atomic C adsorbed on Si-terminated C54-TiSi2(111) precovered with 13.2 Si per nm², 1.36 nm² cell | optB88-vdW//rev-vdW-DF2 (remark: the same calculation in rev-vdW-DF2 missed its lab check on clean surfaces; the surface itself rearranges; the search may have missed a lower arrangement of the layer) | shift in adsorption energy vs. the clean surface (positive if weaker) -0.08 eV